isolated Mo adatom on W(110) whose top layer contains Mg at a fraction of 1/4 by r2SCAN+rVV10 (remark: the added element's arrangement is assumed) → place-exchange energy with a surface atom -1.694 eV
Ni_1 on Al(111) by r2SCAN+rVV10 → place-exchange energy with a surface atom -1.169 eV
isolated Mo adatom on Cu(100) under 1.5% biaxial tensile strain by r2SCAN+rVV10 → place-exchange energy with a surface atom -0.554 eV
Rh self-adatom on Rh(111) with 25 at.% Pb in the outermost layer by DFT-PBEsol (remark: the added element's arrangement is assumed) → place-exchange energy with a surface atom -1.757 eV
Mo_1 on Fe(100) by RPBE → place-exchange energy with a surface atom -0.642 eV
isolated Ru adatom on Ta(110) whose top layer contains Ir at a fraction of 1/4 by r2SCAN+rVV10 (remark: the added element's arrangement is assumed) → place-exchange energy with a surface atom 0.257 eV
a single Ru adatom on Ru(0001) with Ag in a quarter of its top layer by DFT-PBEsol (remark: the added element's arrangement is assumed) → place-exchange energy with a surface atom -1.593 eV
a single Ru adatom on Mo(110) with Mg in a quarter of its top layer by r2SCAN+rVV10 (remark: the added element's arrangement is assumed) → place-exchange energy with a surface atom -0.993 eV